Simulation summary

At the r2SCAN+rVV10 level, rutile TiO₂ codoped with 3 P_Ti and 1 Li_Ti per 16 f.u. (lowest arrangement found, stress-free, space group P1, the ideal rutile cell's axes a ≤ b) (remark: not checked against measurements; the rutile cell can't hold a distortion that may lower it; the cell is polar, so this may be a frozen ferroelectric's response; undoped rutile TiO2 comes out much too soft; includes local shifts around the defects) shows an ionic dipole moment per unit volume from formal charges of 39.0 μC/cm².
According to r2SCAN, elemental ruthenium (space group Fm-3m) (under a constant hydrostatic tension of 2 GPa, in tension along [100], other stresses relaxed, stress and strain counted from the hydrostatic state) has a d(Ru–Ru) (most elongated Ru–Ru bond, tensile strain ε = 0%) of 2.682 angstrom, a d(Ru–Ru) (most elongated Ru–Ru bond, tensile strain ε = 1%) of 2.691 angstrom, a d(Ru–Ru) (most elongated Ru–Ru bond, tensile strain ε = 2.5%) of 2.705 angstrom and a d(Ru–Ru) (most elongated Ru–Ru bond, tensile strain ε = 5%) of 2.731 angstrom.
According to r2SCAN on r2SCAN+rVV10 geometries, the reaction Se-Se + H2 → Se-H + H-Se of one molecule with one Se-Se bond in vitreous As₂Se₃ (at one 2.37 Å bond picked as typical, with the attacked Se bonded to 1 Se and 1 As, and the leaving Se to 1 Se and 1 As at an angle of 101° to the bond) (remark: barely checked against measurements; a learned potential made the glass; other bonds change too; probably about 0.2 eV too low, to judge by coupled cluster on molecules) has an energy of the transition state with respect to the separated reactants (free molecule and glass) of 1.98 eV and an activation energy E_a from the lowest-energy pre-reaction state at the bond of 1.82 eV.
At the TASK on r2SCAN+rVV10 geometries level, a short-circuited Pt(111)/wurtzite AlN(0001)/Pt(111) capacitor (8 cation planes thick, fcc Pt strained to fit the film, abrupt single-domain model, with 1/3 H added for each outermost cation at its top interface, polarized toward the top interface) (remark: not checked against measurements; an electrode reconstructed) shows an out-of-plane internal field E_int in the film (positive if parallel to the polarization) of -0.7 MV/cm.
At the HSE06 level, an O vacancy near the interface of HfO2 on GaN(0001) (3.9 Å into the amorphous HfO2 from interface 2, the N face, (000-1), of GaN against HfO2, at a site bonded to 4 Hf) (remark: one site in one model; one charge is only metastable; the defect moves or rebonds away from this site; a lower structure may be missing; this method missed its lab check) shows a (+2/0) charge transition level above the VBM of amorphous HfO₂ of 4.37 eV and an E_C − E_t (+2/0, a-HfO₂) of 1.18 eV.
At the r2SCAN level, the point defect Cu_{Hf} in hafnium(IV) silicate (space group I4₁/amd) (charge -3) (remark: such values missed their lab check) shows an initial-state contribution to the O 1s XPS binding-energy shift from the pristine crystal, averaged over 4 atoms 2.2 Å from the defect centre of -1.72 eV and an initial-state contribution to the O 1s XPS binding-energy shift from the pristine crystal, averaged over 4 atoms 2.5 Å from the defect centre of -1.74 eV.
According to r2SCAN, a single interstitial Pt atom in a-Al₂O₃ (charge -1, Fermi level at mid-gap, mean over cells' lowest sites) (remark: not checked against measurements; a learned potential made the glass) has a solution energy with bulk platinum as the reference state of 3.93 eV and an E_sol (ref. free Pt atom) of -1.74 eV.
At the HISS + transition-state theory with r2SCAN prefactors level, interstitial H in amorphous In-Hf-Zn oxide (In:Hf:Zn = 3:1:2) (145-atom sample no. 3) (remark: a learned potential made the glass; the activation energy is too high, to judge by measurements on In-Ga-Zn oxides) shows an activation energy of the defect's diffusivity at charge +1, 100 to 400 °C of 1.34 eV and a log10 of the pre-exponential factor of the diffusion coefficient in cm²/s, q = +1, from 100 to 400 °C of -1.2.